DFT results

r²SCAN+D3(BJ) predicts that NS2O (space group P-1, #2) (under 6 GPa pressure) has a longest O–X distance (X = first-shell neighbor) of 1.470 Å and a relative volume variation of -21.23 %.
r²SCAN+D3(BJ) predicts that CdSbO2F (space group P21/m, #11) ((100) in-plane biaxial strain of +1%) has a longest O–X distance (X = first-shell neighbor) of 2.151 Å and a strain component in the direction normal to (100) of -1.424 %.
r²SCAN predicts that orthorhombic TaLaO4 has a longest O–X distance (X = first-shell neighbor) of 2.095 Å.
r²SCAN+D3(BJ) predicts that AuO2F6 (space group P-1, #2) (under 3 GPa pressure) has a longest O–X distance (X = first-shell neighbor) of 1.134 Å and a relative volume variation of -10.13 %.
r²SCAN predicts that R-Nb2O5 (space group C2/m) (+1.8% shear strain between [010] and [001]) has a longest O–X distance (X = first-shell neighbor) of 2.199 Å.
r²SCAN predicts that SnSiO4 (space group Cmmm) has a longest O–X distance (X = first-shell neighbor) of 2.281 Å.
r²SCAN predicts that Mg2GeO4 (space group Imma, #74) has a longest O–X distance (X = first-shell neighbor) of 2.042 Å.
r²SCAN predicts that ZnMgO2 (space group Cmmm, #65) ((001) in-plane biaxial strain of +0.5%) has a longest O–X distance (X = first-shell neighbor) of 2.012 Å and a strain component in the direction normal to (001) of -0.489 %.
r²SCAN predicts that ZrGeO4 (space group Cmmm, #65) ((010) in-plane biaxial strain of -1.5%) has a longest O–X distance (X = first-shell neighbor) of 2.122 Å and a strain component in the direction normal to (010) of 0.318 %.
r²SCAN predicts that RbO2Cl (space group Cmcm) (+0.5% biaxial strain in the (001) plane) has a longest O–X distance (X = first-shell neighbor) of 1.573 Å and a strain component in the direction normal to (001) of -0.418 %.
r²SCAN gives bismite (Bi2O3) (under 10 GPa pressure) a longest O–X distance (X = first-shell neighbor) of 2.443 Å and a relative volume variation of -11.27 %.
r²SCAN gives LiO (space group C2/m, #12) (uniaxially strained by -2.4% along [010]) a longest O–X distance (X = first-shell neighbor) of 1.514 Å and a mean transverse strain ε_trans of 0.701 %.